Computed values

* ZnIn2Se4(100) grown on MgAl2O4(100): r2SCAN+rVV10 d_min (film–substrate) 1.89 Å
* Pnma YF3(111) on P42/mnm SnO2(100): r2SCAN+rVV10 with HSE06 band edges VBO (film − the substrate) -1.78 eV, CBO (film − the substrate) 5.68 eV
* F dissolved in Cu at 750 K: r²SCAN Gibbs energy of GB segregation -0.896 eV, strongest segregation energy -1.23 eV, ΔV per solute atom 0.606 Å^3
* AlSbTeZn (No. 160): r²SCAN electronic contribution to the dielectric constant from r2SCAN 9.06
* I41/amd Sn(110) on Fm-3m Co2MnSi(211): r2SCAN+rVV10 work per unit area to separate the interface into two free surfaces 2.61 J m⁻², d_min (film–substrate) 2.55 Å, ΔΦ (film relative to the substrate) 0.251 eV
* LaScO3/BaSnO3 heterostructure, (001) orientation, at the in-plane lattice constant of BaSnO3: a dielectric-dependent hybrid + SOC VBO (first layer − the second layer) 0.493 eV, calculated energy gap of the first layer 6.04 eV, calculated energy gap of the second layer 3.03 eV
* LaOS(201)/AgBr(100) interface: r2SCAN+rVV10 with HSE06 band edges VBO (film − the substrate) 1.20 eV, CBO (film − the substrate) 1.77 eV
* I41/amd TiO2(112) on F-43m ZnSe(110): r2SCAN+rVV10 work per unit area to separate the interface into two free surfaces 0.274 J m⁻², d_min (film–substrate) 1.90 Å, interface dipole (ID) -0.172 eV
* P31c Si3N4(10-10) on Fm-3m Rb2S(110): r2SCAN+rVV10 with HSE06 band edges VBO (film − the substrate) 0.610 eV, CBO (film − the substrate) 3.79 eV
* (011) AlGeLa3 surface (No. 26): r²SCAN E_surf 1.0 J m⁻²
* a-HfO2 with a CoZn metal gate: r²SCAN (remark: a learned potential made the glass) vacuum WF of the gate electrode with the dielectric removed 4.09 eV, unrelaxed work of separation 1.04 J m⁻²
* YSe(100) grown on Ce2N2Se(01-11): r2SCAN+rVV10 d_min (film–substrate) 2.17 Å, interface dipole (ID) -0.704 eV
* SrBi2O4(100) grown on YAlO3(001): r2SCAN+rVV10 work per unit area to separate the interface into two free surfaces 0.604 J m⁻², d_min (film–substrate) 1.87 Å, interface dipole (ID) -1.70 eV
* Fd-3m TiW(100) [bcc (100)] on P4/nbm BaAl2Te4(100): r2SCAN+rVV10 with HSE06 band edges (remark: this method failed a lab check: a barrier's change between two metals on one substrate) Ec − EF at the interface 0.296 eV, EF − Ev at the interface 1.72 eV
* AlGaAs2(100) [zincblende (110)] grown on ZrGeTe4(010): r2SCAN+rVV10 work per unit area to separate the interface into two free surfaces 0.371 J m⁻², d_min (film–substrate) 2.66 Å, interface dipole (ID) 0.324 eV
* ZrSi2(010) grown on MgRh2O4(100): r2SCAN+rVV10 (remark: this method failed a lab check: work of separation) work per unit area to separate the interface into two free surfaces 5.29 J m⁻²
* Na2O(110)/ZnSiAs2(110) interface: r2SCAN+rVV10 with HSE06 band edges VBO (film − the substrate) -2.98 eV, CBO (film − the substrate) -1.08 eV
* MoSTe/Mo0.5W0.5S2 heterobilayer: r2SCAN+rVV10 with HSE06 band edges (remark: this method failed a lab check: barrier for holes) VBO (bottom layer − the top layer) -1.25 eV
* SiO2(100) (P4_32_12)/Bi2Te2Se(0001) interface: r2SCAN+rVV10 with HSE06 band edges VBO (film − the substrate) -3.05 eV, CBO (film − the substrate) 4.24 eV
* BaZrO3(100) grown on Zn3P2(001): r2SCAN+rVV10 work per unit area to separate the interface into two free surfaces 0.990 J m⁻², d_min (film–substrate) 1.94 Å, interface dipole (ID) -2.32 eV
* Cu(111) on CaWO4(001) (scheelite structure): r2SCAN+rVV10 with HSE06 band edges Ec − EF at the interface 1.26 eV
* (310) cubic perovskite BaBiO3 surface: r²SCAN (remark: perhaps lowered by a distortion) E_surf 0.6 J m⁻²
* Fm-3m LaN(100) on R3m MoS2(0001): r2SCAN+rVV10 with HSE06 band edges VBO (film − the substrate) 0.565 eV, CBO (film − the substrate) -0.204 eV
* MoSSe/In2Se3-tet heterobilayer: HSE06 with r2SCAN's spin-orbit shift calculated energy gap of the bottom layer 1.50 eV, calculated energy gap of the top layer 1.94 eV